Calculated properties

Crystal	Space group	Functional	Lowest Γ-point phonon frequency excluding acoustic modes (imaginary reported as negative) [cm^-1]
TiTaPtAl3	Amm2	DFT-PBEsol	83.36